DFT results

CaMgTi2O6 in R3 was studied in r²SCAN, where its shear modulus equals 78.5 GPa, its Young's modulus equals 202 GPa, its Poisson ratio equals 0.29, its density equals 3.84 g/cm³, its hydrostatic bulk modulus equals 155 GPa and its universal anisotropy index equals 0.54.